| formula | functional | remark | result |
|---|---|---|---|
| MoTe2(0001) [P63/mmc]/PbS(100) [Fm-3m] stack | r²SCAN+rVV10 with HSE06 band edges | this method missed its lab check | conduction band offset Ec(MoTe2) − Ec(PbS) 0.30 eV |
| Bi2O2Se(101) [I4/mmm]/LuNbO4(010) [C2/c] stack | r²SCAN+rVV10 with HSE06 band edges | - | conduction band offset Ec(Bi2O2Se) − Ec(LuNbO4) -0.61 eV |
| Tl2PtCl6(111) [Fm-3m]/CrGeTe3(0001) [R-3] stack | r²SCAN+rVV10 with HSE06 band edges | this method missed its lab check | conduction band offset Ec(Tl2PtCl6) − Ec(CrGeTe3) -0.13 eV |
| Bi2SiO5(100) [Cmc21]/AlAs(110) [F-43m] stack | r²SCAN+rVV10 with HSE06 band edges | this method missed its lab check | conduction band offset Ec(Bi2SiO5) − Ec(AlAs) -0.66 eV |
| Pnna BiNbO4(010) on P-4m2 Si3Ge(112) [diamond structure (110)] | r²SCAN+rVV10 with HSE06 band edges | this method missed its lab check | conduction band offset Ec(BiNbO4) − Ec(Si3Ge) -0.11 eV |
| NaInSe2(01-12) [R-3m]/Sb2TeSe2(0001) [R3m] stack | r²SCAN+rVV10 with HSE06 band edges | this method missed its lab check | conduction band offset Ec(NaInSe2) − Ec(Sb2TeSe2) 0.20 eV |
| R3c BiAlO3(11-20) on F-43m AlSb(110) | r²SCAN+rVV10 with HSE06 band edges | - | conduction band offset Ec(BiAlO3) − Ec(AlSb) -0.94 eV |
| P63mc CdSe(10-10) on Fm-3m PbS(111) | r²SCAN+rVV10 with HSE06 band edges | this method missed its lab check | conduction band offset Ec(CdSe) − Ec(PbS) 0.00 eV |
| Ag2ZnSnS4(001) [I-42m]/Bi2Se3O10(100) [C2/c] stack | r²SCAN+rVV10 with HSE06 band edges | this method missed its lab check | conduction band offset Ec(Ag2ZnSnS4) − Ec(Bi2Se3O10) -0.09 eV |
| MgGeP2(001) [I-42d]/InGaP2(001) [P-4m2] [zincblende (100)] stack | r²SCAN+rVV10 with HSE06 band edges | not checked against measurements | conduction band offset Ec(MgGeP2) − Ec(InGaP2) -0.02 eV |
| Hf2N2S(0001) [P-3m1]/PbI2(0001) [P63mc] [4H polytype] stack | r²SCAN+rVV10 with HSE06 band edges | this method missed its lab check | conduction band offset Ec(Hf2N2S) − Ec(PbI2) 0.14 eV |
| Bi2O2Te(103) [I4/mmm]/InGaP2(100) [P-4m2] [zincblende (110)] stack | r²SCAN+rVV10 with HSE06 band edges | - | conduction band offset Ec(Bi2O2Te) − Ec(InGaP2) -1.32 eV |